Computed values

r2SCAN gives In₇AlN₄P₄ (P3m1, no. 156) a formation enthalpy of -0.1 eV atom⁻¹.
TASK predicts that BiAsSe₃ (P2₁/m, no. 11) has a hole eff. mass (directional harmonic avg.) of 0.435 m_0.